Formula, Theory, Remark, Result
chalcopyrite MgGeAs2(110) grown on chalcopyrite MgGeP2(110), r2SCAN+rVV10, not checked against measurements, band offset VBM(MgGeAs2) − VBM(MgGeP2) 0.40 eV; band offset CBM(MgGeAs2) − CBM(MgGeP2) -0.07 eV
CdIr on amorphous HfSiO4, r²SCAN, a learned potential made the glass, separated-electrode WF 3.857 eV; rigid work of separation 0.636 J/m2